At the LAK on r2SCAN geometries level, an In atom (bonded to 5 O at 2.05 to 2.26 Å) in amorphous oxide with a metal composition of In:Ga:Zn = 4:1:1 (defect-free, melt-quenched sample 2) (remark: such values missed their lab check, which had only other elements; a learned potential made the glass) shows a quadrupole coupling C_Q of ¹¹⁵In of -355 MHz.